DFT results

Calculations on a (110)-oriented surface of Fe-Rh-Zn compound Fe$_4$Rh$_5$Zn in No. 123 (6.3 Å slab) with r²SCAN yield a work function Φ of 4.8 eV. Calculations on the (10-10) surface of Mg3Y3Pd2Au in P-62m (6.4 Å film) with r²SCAN yield a work function Φ of 3.1 eV. With r²SCAN, we obtain for a (110)-oriented surface of Mg-Ag-Sn compound MgAg$_8$Sn$_2$ in No. 12 (7.9 Å slab) a work function Φ of 4.2 eV. Calculations on a (100)-oriented surface of Ta-Nb-Al compound TaNb$_2$Al$_9$ in No. 12 (8.6 Å slab) with GGA-PBEsol yield a work function Φ of 4.2 eV. Calculations on a (101)-oriented surface of La-Ga compound LaGa$_6$ in No. 125 (11.8 Å slab) with HSE yield a work function Φ of 4.2 eV. With vdW-DF3-opt1, we obtain for a (100)-oriented surface of Ta-Ni compound TaNi$_5$ in No. 65 (5.4 Å slab) a work function Φ of 4.9 eV. With r²SCAN, we obtain for the Cu$_3$SbTe$_4$ (100) surface in No. 121 (9.0 Å slab) a work function Φ of 5.1 eV. With HISS, we obtain for a film, in (101) orientation, of V-W-Ru compound V$_5$W$_4$Ru (≈9-Å-thick layer, film plane {510} in the underlying cubic frame, outermost V exchanged for Ta) a work function Φ of 3.8 eV. With r²SCAN+SOC, we obtain for a (110)-oriented surface of Pt-Cu compound Pt$_3$Cu in No. 123 (3.9 Å slab) a work function Φ of 5.5 eV. Calculations on a (110)-oriented surface of Ba-Y-Pt compound BaYPt$_2$ in No. 123 (10.1 Å slab) with GGA-PBEsol yield a work function Φ of 2.6 eV. With HSE, we obtain for a film, in (10$\bar{1}$1) orientation, of Fe-Sn compound FeSn (t ≈ 8 Å, outermost Sn atoms replaced with In) (remark: doubtful) a work function Φ of 4.4 eV. With vdW-DF3-opt2, we obtain for the Sc$_4$BBrCl$_4$ (010) surface in No. 12 (7.1 Å slab) a work function Φ of 3.2 eV.